Task: estimate the r2SCAN+rVV10 result for MoTi (space group Cmme).
Answer: atomic volume 16.1 Å³ per atom

Q: What does DFT (r2SCAN) give for PbPt2La2 (space group P4/mbm)?
A: The magnetic moment is 0.00 μ_B/atom.

Q: What does DFT (r2SCAN) give for IrTi2Si (space group Fm-3m)?
A: The atomic volume is 15.0 Å³ per atom.

Q: What does DFT (r2SCAN) give for Al3PSe3 (space group Pc)?
A: The formation enthalpy is -0.92 eV atom⁻¹.

Task: estimate the r2SCAN+rVV10 result for PdSeS (space group P21/c).
Answer: magnetic moment 0.00 μ_B/atom

Task: estimate the r2SCANh result for ScLaSe3 (space group Cmcm).
Answer: theoretical direct band gap 1.57 eV and theoretical density 5.53 g/cc

Q: What does an optimally tuned hybrid with spin-orbit coupling give for Sr2RaTeO6 (space group R3m)?
A: The theoretical band gap E_g is 5.85 eV.

Q: What does r2SCAN+rVV10 give for MnCd3Se4 (space group P-43m)?
A: The magnetic moment is 0.00 μ_B/atom.

Task: estimate the DFT (r2SCAN) result for SnNb3H (space group P4_2/mmc).
Answer: atomic volume 15.4 Å³ per atom

Q: What does DFT (r2SCAN) give for EuSiH2 (space group Pnma)?
A: The theoretical band gap E_g is 0.00 eV.

Task: estimate the DFT (PBE) result for Li3Ge (space group R-3m).
Answer: formation enthalpy -0.36 eV atom⁻¹

Q: What does DFT (r2SCAN) give for cubic VSrO3?
A: The formation enthalpy is -3.04 eV atom⁻¹.

Task: estimate the PBEsol+U+V (U and V by linear response) result for vanadium antimonate (space group I4_1md) (element: V).
Answer: maximum atomic moment m_max within PBEsol+U+V 1.54 Bohr magnetons

Task: estimate the r2SCAN+rVV10 result for monoclinic sodium aluminum hexafluoride.
Answer: magnetic moment 0.00 μ_B/atom

Q: What does DFT (PBE) give for KBBr4 (space group Ama2)?
A: The formation enthalpy is -0.95 eV atom⁻¹.

Q: What does DFT (r2SCAN) give for LaRh2Sn2 (space group P4/nmm)?
A: The formation enthalpy is -0.81 eV atom⁻¹.